Simulation summary

According to PBEsol, CoTa in Cmcm, no. 63 has a volume of 13.9 Å³ per atom.
At the PBEsol level, Sr2CaI6 in P-62m shows an electron effective mass of 0.43 electron masses.
At the PBEsol level, ZnMgO₂ in I4₁/amd, no. 141 (-2.25% biaxial strain parallel to (001), zero out-of-plane strain) shows an energy relative to the unstrained cell of 14.27 meV/atom and a mean in-plane stress, positive in tension of -10.27 GPa.
According to SCAN, YZrAg4 in Cmmm has a volume of 19.7 Å³ per atom.
According to MACE-MPA-0 (machine-learned potential), Hg₂AgBSe₄ in I4̄, no. 82 (+1.6% (001) biaxial strain) has a volume of 25.3 Å³ per atom.
At the SevenNet-0 (machine-learned potential) level, ZrSc₄C₄ in I4/m, no. 87 shows a lowest optical phonon at the zone centre (negative if imaginary) of 136.4 cm⁻¹.
At the PET-OMat-S+D3(BJ) (machine-learned potential) level, CoCaNaH₆ in F4̄3m, no. 216 shows a formation energy of -0.47 eV per atom.
According to LDA, BiAsSe in C2/m, no. 12 (at 2 gigapascals) has a volume of 25.4 Å³ per atom.